rhombohedral HgPbF6 (R-3, no. 148) was studied in DFT (PBEsol) (remark: without LO-TO splitting), where its highest zone-center phonon equals 493 cm-1.
Within SevenNet-l3i5 (machine-learned potential), trigonal RuNi2Al3 (P-3m1, no. 164) (remark: without LO-TO splitting) is found to have a highest zone-center phonon of 323 cm-1.
Within PET-OMat-S (machine-learned potential), rhombohedral VTiCN (R3m, no. 160) (at p = 7.5 GPa) (remark: without LO-TO splitting) is found to have a highest zone-center phonon of 715 cm-1.
monoclinic RuIrCuAl3 (P2/m, no. 10) was studied in DFT (PBEsol) (remark: without LO-TO splitting), where its highest zone-center phonon equals 398 cm-1.
Within DFT (PBEsol), CsNa2CuO2 (I4/mmm) (remark: without LO-TO splitting) is found to have a highest zone-center phonon of 609 cm-1.
Within EAM (force field), Ag5Cu3 (P4/mmm) (+0.75% uniaxial strain along [110]) (remark: without LO-TO splitting) is found to have a highest zone-center phonon of 232 cm-1.
Within r2SCAN meta-GGA, rhombohedral CdScAsSe (R3m, no. 160) (remark: without LO-TO splitting) is found to have a highest zone-center phonon of 265 cm-1.
CoMn2Ni (P4/mmm) was studied in DFT (PBEsol) (remark: not the ground state; without LO-TO splitting), where its highest zone-center phonon equals 291 cm-1.